## methylated amorphous SiO2 (a model of SiOCH), with 2.8 Si-CH3 and 1.4 OH per nm², reaction OH* + pyrrole → NC4H4* + H2O, 1.45 nm² cell
r2SCAN+rVV10 results
remark: one patch of a glass that a learned potential made; the slab may have a lower form
H–O separation at the saddle point for the bond that forms: 1.13 angstrom
Si–N separation at the saddle point for the bond that forms: 2.03 angstrom
dTS(N–H) of the bond cleaved in the reaction: 1.39 angstrom
dTS(Si–O) of the bond cleaved in the reaction: 1.79 angstrom
lower limit on the imaginary-mode wavenumber at the TS: 1003 cm^-1
ZPE correction to the transition-state energy, relative to the separated reactants: -0.08 eV

## OH-terminated monoclinic HfO2(-111) (2.3 terminal and 2.3 bridging OH nm⁻²), reaction aniline → NHPh* + H* (by N-H scission), supercell area of 1.31 nm²
r2SCAN+rVV10 results
remark: the reference surface relaxed to a lower form; the surface rearranged as it relaxed
H–O separation at the saddle point for the bond that forms: 1.10 angstrom
N–Hf separation at the saddle point for the bond that forms: 2.22 angstrom
dTS(N–H) of the bond cleaved in the reaction: 1.48 angstrom
lower limit on the imaginary-mode wavenumber at the TS: 120 cm^-1